DFT results

r²SCAN run on orthorhombic Sr2AgO3 [Immm, orthorhombic] finished: electrons per atom (filled shells, Ag 4d) = 9.4, band centre from the Fermi level (filled shells, Ag 4d) = -4.96 eV, electrons per atom (filled shells, O 2p) = 5.2, band centre from the Fermi level (filled shells, O 2p) = -3.07 eV